* a-InGaZnO4 at a low density of 5.24 g/cm³, Ga atom (bonded to 4 O; 2.82 Å from the defect) at an O vacancy holding one H (charge +1; as H on metal; the missing O was bonded to 1 In, 1 Ga and 1 Zn; nearest metals Zn at 1.8 Å, In at 2.0 Å, Ga at 2.8 Å, Zn at 3.0 Å and Zn at 3.3 Å): r²SCAN (remark: such values missed their lab check; a learned potential made the glass; the structure isn't a minimum in HSE06) gallium-71 quadrupolar coupling C_Q 29.9 MHz, EFG asymmetry parameter η 0.37